Calculated properties

Crystal & Symmetry & Functional & Enthalpy of formation [eV/atom] & experiment \\
\hline
zirconium cobalt germanide ZrCoGe & P-62m & r2SCAN & -0.67 & - \\
SmSbS$_3$ & P2$_1$/c & r2SCAN & -1.28 & - \\
molybdenum trioxide & Cm & r2SCAN+rVV10 & -1.97 & MoO3 (orthorhombic MoO3 type, Pnma): formation enthalpy -180.3 kcal/mol, or -1.955 eV/atom (298 K) \\
lithium silver gallium telluride LiAgGa$_2$Te$_4$ & I-42m & r2SCAN+rVV10 & -0.48 & - \\
nickel iron palladium oxide NiFe$_2$PdO$_6$ & R3 & r2SCAN+U & -1.25 & - \\
Cs2MnO3 & Cmcm & r2SCAN+U & -1.75 & - \\
lead copper molybdenum oxide PbCu$_2$MoO$_6$ & Pbca & r2SCAN+U & -1.35 & - \\
Cl2 F4 Mo1 O2 Te1 & Cm & r2SCAN+rVV10 & -1.94 & - \\